Simulation summary

According to r2SCAN, V_O near the a-Al2O3/a-InGaZnO4 interface (at a depth of 1.6 Å in amorphous InGaZnO4 from interface 2, with 2 In and 2 Zn nearest neighbors, E_F = E_VBM of a-InGaZnO4, relative to molecular O2) (remark: one site in one model; includes a wider rearrangement of the stack; not converged with the cell's size; a lower structure may be missing; not checked against measurements) has a ΔE_f, charge state +2 of 0.08 eV.
According to B2GP-PLYP-D3(BJ)//ωB97X-D3(BJ), gaseous RuCl2(NH2) (name: amidodichlororuthenium) has an E_elec(S = 3/2) − E_elec(S = 1/2) of 0.18 eV.
At the ωB97M-V//r2SCAN+rVV10 level, the reaction O-H* + SiMe3(NMe2) → O-SiMe3* + HNMe2 (SiMe3(NMe2) = (dimethylamino)trimethylsilane) on a-HfO2 with an OH site density of 6.7 sites/nm² (simulation cell cross-section 1.19 nm²) (remark: not checked against measurements; one patch of a glass that a learned potential made) shows a reaction energy before product desorption, relative to the separated reactants of -1.08 eV.
At the r2SCAN molecular dynamics level, one impact of a neutral 25 eV Ar atom on initially clean Si(100)-p(2×2) buckled-dimer surface with F at a coverage of 13.5 × 10¹⁴ cm⁻² (target at 0 K, bombarded at normal incidence, line of incidence 0.72 Å from F (1.0 Å above the surface) and 1.81 Å from Si (0.2 Å deep), depth zero at the highest host atom, negative on the vacuum side) (remark: one trajectory, not a mean) shows a slab kinetic energy at 1.2 fs of 0.00 eV, a slab kinetic energy at 7.1 fs of 0.00 eV, a slab kinetic energy at 13.1 fs of 0.05 eV, a slab kinetic energy at 19.6 fs of 2.08 eV, a slab kinetic energy at 21.1 fs of 3.46 eV and a slab kinetic energy at 30.2 fs of 11.79 eV.
At the scalar-relativistic Hartree-Fock level, an isolated pair of neutral Kr and Bi atoms (lowest electronic state found, head-on collision, by centre-of-mass energy) (remark: not checked against measurements) shows a minimum approach distance at an energy of 300 eV of 0.988 Å, a minimum approach distance at an energy of 1000 eV of 0.729 Å and a minimum approach distance at an energy of 3000 eV of 0.527 Å.
According to HSE06 + Boltzmann transport with a constant mean free path, LaIr5 [P6/mmm] (r2SCAN structure) (remark: the same calculation in r2SCAN missed its lab check) has a n_H(295 K) from the magnitude of the mean Hall coefficient of 6.46 ×10²² cm⁻³ and a Hall mobility per nm of mean free path at 295 K of 1.25 cm²/(V s).
According to r2SCAN, B3-type AlN with Sc at 33.3% cation-site occupancy (stress-free, Al32Sc16N48 SQS supercell, one configuration) (remark: not checked against measurements) has a total energy difference with respect to the wurtzite phase of 43.8 meV per formula unit.
At the HSE06 on r2SCAN geometries level, a Zn atom (bonded to 4 O; 2.64 Å from the defect) at interstitial H (charge +1; as a hydroxyl; nearest metals Zn at 2.5 Å, In at 2.6 Å, Zn at 2.6 Å, Zn at 2.6 Å and Zn at 2.6 Å) in amorphous In-Zn oxide (In:Zn = 1:3) (remark: such values missed their lab check; a learned potential made the glass) shows a ⁶⁷Zn quadrupolar coupling constant C_Q of -18.1 MHz.
At the r2SCAN on HSE06 geometries level, phosphorus incorporated on the oxygen sublattice in ZnO (charge 0, spin 1/2, about C1 symmetry, nucleus: O with 4 Zn at 1.97 to 1.98 Å, 3.22 Å from the atom with the most spin) (remark: in a test radical the isotropic part was over 25% off the all-electron value) shows a ¹⁷O A_iso of -25.3 MHz and an A_dip(¹⁷O) (A∥ = A_iso + 2A_dip) of -10.6 MHz.
At the HSE06 on r2SCAN+rVV10 geometries level, planar-constrained hexagonal h-AlN with 41.7% of the cations replaced by In (stress-free, Al28In20N48 SQS supercell, one configuration) (remark: this method missed its lab check) shows a calculated energy gap (counting any defect levels) of 2.41 eV.
According to optB88-vdW//PBE0-D3(BJ), the gas-phase reaction cyclo[C(CH3)CH2CH2CH2CH2CH] → cyclo[C(CH3)CCHCH2CH2CH2] + H2 (remark: not checked against measurements) has an enthalpy of reaction at 298 K of 260.7 kJ/mol.
According to ωB97M-V/SMD//B3LYP-D4, the aqueous oxidation of the Ge-Si bond of Ge(SiH3)2(OH)-SiH3 (a cluster model of SiGe) by HO2⁻ (3 further explicit waters, etchant at 1 mol/L, multistep oxidation) (remark: this method missed its lab check; ωB97M-V's barriers for Ge and SiGe are far above those from measured etch rates) has a ΔE‡_elec(gas) contribution to ΔG‡ (25 °C) of 26.3 kJ/mol, a continuum solvation contribution to the Gibbs energy of activation at 25 °C of 15.6 kJ/mol, a ΔZPVE term in ΔG‡ (25 °C) of -2.2 kJ/mol, a thermal enthalpy contribution to the Gibbs free energy of activation at 25 °C of -1.3 kJ/mol and an activation entropy term −TΔS‡ at 25 °C of 2.1 kJ/mol.
At the LDA level, planar-constrained hexagonal h-Al0.67Sc0.33N with 8.33% of the cations replaced by B (in-plane cell vectors of the wurtzite phase's (0001) plane scaled by +1% biaxial strain, one special quasi-random Al28Sc16B4N48 cell) (remark: not checked against measurements) shows a unit-cell dimension a of 3.261 Å and a unit-cell dimension along the c axis of 4.452 Å.
According to scalar-relativistic r2SCAN, an isolated neutral He–Nb atom pair (lowest-energy spin-unrestricted solution found) has a ⟨S²⟩ value at R = 0.3 Å of 8.75, a ⟨S²⟩ value at R = 0.35 Å of 8.75, a ⟨S²⟩ value at R = 0.4 Å of 8.75, a ⟨S²⟩ value at R = 0.45 Å of 8.75, a ⟨S²⟩ value at R = 0.5 Å of 8.75 and a ⟨S²⟩ value at R = 0.6 Å of 8.75.
At the CCSD(T)//ωB97X-D3(BJ) level, the gas-phase dissociative electron attachment e⁻ + PhNHMe → C6H6N⁻ (SMILES [NH]c1ccccc1) + CH3 (parent molecule: N-methylaniline) (remark: not checked against measurements) shows a thermochemical threshold E_th(0 K) of 1.44 eV.
At the PBEsol ΔSCF on r2SCAN+rVV10 geometries level, a C atom (in C4F5; bonded to 2 F and C) of reacted hexafluorobutadiene (split into C4F5 (on Ni and Si) and F (on Si)) on clean (010)-oriented NiSi surface (Pnma convention, b shorter than a and c) (adsorbate coverage of 0.89 per nm²) (remark: its lab check passed, but had no case like this; the thin slab distorts; the surface is metastable, as it has a lower form; other products may be lower) shows a C 1s core-level binding energy relative to E_F (calibrated against one experimental peak) of 287.37 eV.
At the HSE06 ΔSCF on r2SCAN geometries level, a Zn atom (neighbours O at 1.91, 1.95 and 2.00 Å; H at 1.69 Å; nearest metal Zn at 3.02 Å; 1.69 Å from the defect) at an O vacancy holding one H (charge -1; as H on metal; the missing O was bonded to 2 In and 2 Zn; nearest metals Zn at 1.7 Å, Zn at 1.9 Å, In at 2.7 Å, In at 2.7 Å and Ga at 3.2 Å) in a-InGaZnO4 model prepared by cooling at 270 K/ps (remark: not checked against measurements; a learned potential made the glass; metals trap two of the electrons, and in HSE06 such forms are almost never as stable as charge +1; includes a lasting rearrangement of the glass; without the cell's charged background, about 0.2 eV higher per unit of positive charge) shows a Zn 2p core-level binding energy shift relative to the Zn average in the defect-free film of 0.08 eV.
At the harmonic transition-state theory on rev-vdW-DF2 level, the bond-breaking step that turns adsorbed CH3C(N)N into adsorbed CH3CN plus nitrogen adatom on Al/Co-terminated CoAl(110) (remark: this method missed its lab check on barriers) shows a log10 of the rate constant of the forward reaction in s⁻¹ at 200 °C of 1.0, a log10 of the rate constant of the forward reaction in s⁻¹ at 300 °C of 3.2, a log10 of the rate constant of the forward reaction in s⁻¹ at 400 °C of 4.8 and a lg(k_rev/s⁻¹) at 300 °C, site-normalised, unit coverages of -1.6.
According to r2SCAN, the Mo/Ta3SiN2/Mo sandwich with bcc (110) leads and ~10 Å of melt-quenched Ta3SiN2 (most stable of 3 small samples, stacking sequence given bottom to top, close-packed rows aligned) (remark: this method missed its lab check; a learned potential made the glass) has an unrelaxed work of separation at the weakest rigid cut of 5.08 J/m^2, a relaxed W_sep at the weakest rigid cut of 3.15 J/m^2, an unrelaxed separation work between the underlying Mo and the Ta3SiN2 of 5.44 J/m^2 and a rigid-cut work of separation, Ta3SiN2/upper Mo of 5.42 J/m^2.
At the r2SCAN+rVV10//rev-vdW-DF2 level, solid Al2(C12H18N2O2)(Me)4 (C12H18N2O2 has SMILES CC([O-])=CC(C)=NCCN=C(C)C=C(C)[O-]) (molecular crystal, space group P-1, 1 formula unit per primitive cell) (remark: the same calculation in rev-vdW-DF2 missed its lab check on differences between like compounds; melting and decomposition are ignored; a very soft mode may overstate the entropy and pressure) shows a decadic logarithm of the saturation pressure p_sat in Pa at 25 °C of -8.4, a decadic logarithm of the saturation pressure p_sat in Pa at 125 °C of -1.2, a decadic logarithm of the saturation pressure p_sat in Pa at 175 °C of 1.1, a decadic logarithm of the saturation pressure p_sat in Pa at 225 °C of 3.0 and a sublimation temperature at 1 Torr vapor pressure of 473 K.
According to binary-encounter-Bethe (BEB) theory on Hartree-Fock orbitals with an ωB97M-V threshold, gaseous Cu(dmap) (name: (1-dimethylamino-2-propoxo)copper) (remark: not checked against measurements; its ionization threshold is unsure; Hartree-Fock's electronic state may differ from DFT's) has an electron-impact TICS at 8 eV of 0.0847 Å², an electron-impact TICS at 10 eV of 0.415 Å², an electron-impact TICS at 12 eV of 0.917 Å², an electron-impact TICS at 15 eV of 2.13 Å², an electron-impact TICS at 20 eV of 5.49 Å² and an electron-impact TICS at 30 eV of 11.2 Å².
According to r2SCAN+rVV10, indium-doped wurtzite Al0.67Sc0.33N (2.08% of cation sites) (stress-free, Al31Sc16InN48 SQS supercell, one configuration) (remark: not checked against measurements) has a unit-cell dimension a of 3.269 Å and a unit-cell dimension along the c axis of 5.014 Å.
According to B2GP-PLYP-D3(BJ)//ωB97X-D3(BJ), the gas-phase ion-pair formation e⁻ + GaMe(SMe) → GaMe⁺ + SMe⁻ + e⁻ (remark: not checked against measurements) has a thermochemical threshold E_th(0 K) of 7.88 eV.
According to PBEsol, Y/Ta-substituted SrTiO3 in the perovskite structure (1 Ti-site Y and 1 Ti-site Ta per 8 f.u.) (lowest-energy configuration found, zero stress, space group P1, pseudocubic axes with a ≤ b ≤ c) (remark: not checked against measurements; omits the quantum motion that keeps real SrTiO3 non-polar; includes local shifts around the defects) has an average polar shift of Ti in the a direction of 0.079 Å, a polar displacement parallel to b averaged over titanium sites of 0.083 Å and a mean polar off-centring of titanium along the c axis of 0.144 Å.
At the r2SCAN level, interfacial Th in the Ir(111)/N-TaN(0001) coincidence interface (N-terminated TaN, WC structure type) (most stable solute position, Γ = 1/1.02 atoms/nm², 16:13 interface supercell, twisted by 13.9°, TaN lattice strained 2.7% and 2.7%) (remark: an idealized interface, with no sites tried inside the TaN) shows a shortest Th-N distance from the solute of 2.24 Å, a shortest Th-Ir distance from the solute of 2.76 Å, a shortest Th-Ta distance from the solute of 3.07 Å, a net Bader charge of the Th solute of 2.19 e and a Voronoi cell volume of the Th solute of 18.9 Å^3.
According to r2SCAN+rVV10, one He atom in carbon-bridged OSG (SiCOH) with bridging CH2:O = 1:3 (model Si32C16O48H32) (static, min.-energy site, 1 cell, d(center–nearest atom) = 2.79 Å in pristine glass, min. contact d(He···H) = 2.80 Å) (remark: the glass is a bond-switching model) has a QTAIM charge of He of -0.01 e, a Δr_max of the host atoms of 0.02 Å and a glass strain energy of 0.00 eV.
At the rev-vdW-DF2 level, Al in place of one Mo atom in the top plane of the Mo(100) surface (remark: this method missed its lab check on pure metals) shows a substitution energy E_sub (Al on the Mo site, elemental solid reference states) of -1.63 eV and an energy of the impurity at this site relative to the same kind of site 4.6 Å deep (negative means more stable here) of -1.53 eV.
According to ωB97M-V//ωB97X-D3(BJ), the gas-phase dissociation ZnCl2(NMe3)⁺ (in loosely held pieces) → ZnCl(NMe3) + Cl⁺ (remark: not checked against measurements) has an energy of dissociation at 0 K of 9.20 eV.
At the r2SCAN on r2SCAN+rVV10 geometries level, the reaction Si-O + NH3 → Si-NH2 + H-O of one molecule with one Si-O bond in P-doped amorphous SiO2 (PSG) with eight Si atoms for every P atom (simulation cell Si32P4O74) (one site selected for low TS energy, d(Si–O) = 1.65 Å, ∠Si–O–P = 153°, attacked Si with 4 O neighbors, leaving O with 1 P and 1 Si) (remark: not checked against measurements; the glass is a bond-switching model) shows an energy of the molecular precursor state relative to the gas-phase molecule plus the empty glass of -0.35 eV.
According to PBE0-D3(BJ)//ωB97X-D3(BJ), the gas-phase dissociation BMe2(NHMe) → BMe(NHMe) + CH3 (remark: not checked against measurements) has a dissociation energy at 0 K of 4.25 eV.
According to LDA, Pca2₁ ZrO2 with Gd on 6.25% and Nb on 6.25% of the cation sites (fully relaxed (zero stress), one Zr28Gd2Nb2O64 SQS realization, single ferroelectric domain, Voigt axes 1 ∥ long lattice vector and 3 ∥ P counted from fluorite) (remark: not checked against measurements) has a piezoelectric modulus e33 of -1.88 C/m2, a piezoelectric modulus e31 of -1.33 C/m2, a piezoelectric modulus e32 of -1.76 C/m2, a piezoelectric modulus e15 of -0.18 C/m2 and a piezoelectric modulus e24 of 0.84 C/m2.
At the r2SCAN level, a threefold-coordinated C atom with one dangling bond and three Si neighbours, near the interface between Al2O3 and 4H-SiC(0001) (1.0 Å into the 4H-SiC from interface 2, the C face, (000-1), of 4H-SiC against Al2O3, total charge 0, reaction: C-H → bare C + H in a nearby bond) (remark: one path at one site in one model; the products have a lower arrangement; the same calculation in HSE06 missed its lab check) shows a reverse activation energy of 1.37 eV and a reaction energy, ΔE of 1.65 eV.